DFT results

BEEF-vdW gives tetragonal Au2 Ni1 (I4/mmm, tetragonal) an elastic stiffness coefficient c44 of 59.23 GPa, an isotropic Poisson ratio (VRH) of 0.397, a speed of sound (longitudinal, polycrystalline) of 3.268 km s⁻¹, a shear sound speed (polycrystalline) of 1.350 km s⁻¹ and a Debye characteristic temperature from elastic data of 180.3 K. PBEsol predicts that In2BSb3 (P3m1) has a compression modulus of 50 GPa.